Li6NpO6 (space group R-3m)
functional: DFT (r2SCAN)
formation energy: -2.50 eV/atom

F₆O₂RuV (space group Pc)
functional: r2SCAN+U
formation energy: -2.20 eV/atom

CrPt₂Zn₂ (space group I4mm)
functional: DFT-PBE
formation energy: -0.36 eV/atom

Fe₂Sn (space group Fd3̄m)
functional: DFT-PBE
formation energy: 0.16 eV/atom

BIrRh (space group Pnma)
functional: DFT (r2SCAN)
formation energy: -0.18 eV/atom

F₆LaSb (space group Cm)
functional: PBE0
formation energy: -3.34 eV/atom

AsIrY (space group Pnma)
functional: DFT (r2SCAN)
formation energy: -1.10 eV/atom

NbPbS₃ (space group P2)
functional: DFT (r2SCAN)
formation energy: -0.97 eV/atom

Ba2LuBiO6 (space group Fm-3m)
functional: DFT-PBE
formation energy: -2.40 eV/atom

GaO₆OsSr₂ (space group P4/mmm)
functional: hybrid DFT (HSE06)
formation energy: -2.09 eV/atom

CrLiSe₂ (space group Pnma)
functional: DFT (r2SCAN)
formation energy: -1.08 eV/atom

LaO₃Tl (space group P2₁/m)
functional: hybrid DFT (HSE06)
formation energy: -1.97 eV/atom

AsAu₂Cs (space group Fd3̄m)
functional: DFT (r2SCAN)
formation energy: -0.35 eV/atom

BeC₂Sc₂ (space group I4/mmm)
functional: DFT-PBE
formation energy: -0.38 eV/atom

O₅V₂ (space group Fdd2)
functional: DFT (r2SCAN)
formation energy: -2.43 eV/atom
observed: O5V2 (Pmmn): formation enthalpy -1600 kJ/mol, or -2.3 eV/atom (298 K)

GdPtSn (space group P-62m)
functional: DFT-PBE
formation energy: -1.07 eV/atom

pyroxene Ge₂MnNaO₆
functional: r2SCAN+rVV10
formation energy: -1.99 eV/atom

K2PdBrF3 (space group Pma2)
functional: r2SCAN+rVV10
formation energy: -2.10 eV/atom

Li2Eu2Te3 (space group R-3m)
functional: DFT-PBE
formation energy: -1.42 eV/atom

As₃CsMn₃Na₂ (space group P4/nmm)
functional: DFT (r2SCAN)
formation energy: -0.64 eV/atom

BaKO₄Ru (space group C2/m)
functional: DFT (r2SCAN)
formation energy: -1.91 eV/atom

LiNi₂Si₂ (space group P4/nmm)
functional: DFT (r2SCAN)
formation energy: -0.37 eV/atom

Si₄Ti₃U₂ (space group P2₁/c)
functional: DFT (r2SCAN)
formation energy: -0.65 eV/atom

CdHgZr₆ (space group P4/mmm)
functional: r2SCAN+rVV10
formation energy: -0.12 eV/atom